DFT results

Crystal & Functional & Remark & Adatom binding energy relative to the free atom (negative = bound) [eV] \\
\hline
a single Ru adatom on Cu(110) under 3% of biaxial tension & PBEsol & the same calculation in r2SCAN+rVV10 missed its lab check on metal adatoms; the adatom is metastable, as it's lower once it enters or rearranges the surface & -5.090 \\